compound, case, functional, remark, result
a-Si3N4 with 4.3 NH2/nm² and 4.3 NH/nm², "reaction C5H9O2* + H2 → tBuCOOH + H* at a full inhibitor layer of pivalic acid (bound by tBuCOOH + NH2* → C5H9O2* + NH3; 3.4 per nm²), surface cell area 1.16 nm²", r2SCAN+rVV10, one patch of a glass that a learned potential made; the slab has a lower form, dTS(H–O) of the bond formed in the reaction 1.19 Å; dTS(H–Si) of the bond formed in the reaction 1.67 Å; interatomic H–H distance at the TS for a bond that breaks 1.02 Å; O–Si separation at the saddle point for the bond that breaks 1.83 Å; lower limit on the imaginary-mode wavenumber at the TS 772 cm⁻¹; zero-point correction to the TS energy referenced to the separated reactants 0.16 eV
"methylated amorphous SiO2 (a model of SiOCH), with 2.8 Si-CH3 and 1.4 OH per nm², carrying the product of O-H* + Ru(EtCp)2 → O-Ru(EtCp)* + EtCpH", "reaction Ru(EtCp)* + H2 → RuH(EtCp)* + H* (with that H on an atom that held the fragment), surface cell area 1.45 nm²", r2SCAN+rVV10, one patch of a glass that a learned potential made; the precursor's own reaction is doubtful; the slab may have a lower form, dTS(H–O) of the bond formed in the reaction 1.17 Å; dTS(Ru–H) of the bond formed in the reaction 1.76 Å; interatomic H–H distance at the TS for a bond that breaks 1.14 Å; lower limit on the imaginary-mode wavenumber at the TS 928 cm⁻¹; zero-point correction to the TS energy referenced to the separated reactants 0.07 eV
amorphous Al2O3 with 7.2 OH per nm², "reaction OH* + EtSH → SEt* + H2O (EtSH = ethanethiol), 1.11 nm² cell", r2SCAN+rVV10, an unconfirmed saddle; one patch of a glass that a learned potential made; other bonds change too; the slab has a lower form, dTS(H–O) of the bond formed in the reaction 1.10 Å; dTS(Al–S) of the bond formed in the reaction 2.60 Å; S–H separation at the saddle point for the bond that breaks 1.79 Å; lower limit on the imaginary-mode wavenumber at the TS 61 cm⁻¹
"Cu2O(100) with 5.6 bridging OH per nm² (a model of copper's native oxide), carrying the product of O-H* + RuO4 → O-RuO3(OH)*", "reaction RuO3(OH)* + H2 → RuHO2(OH)2*, surface cell area 1.43 nm²", r2SCAN+rVV10, the precursor's own reaction is doubtful, dTS(H–O) of the bond formed in the reaction 1.32 Å; dTS(Ru–H) of the bond formed in the reaction 1.89 Å; interatomic H–H distance at the TS for a bond that breaks 0.98 Å; lower limit on the imaginary-mode wavenumber at the TS 1467 cm⁻¹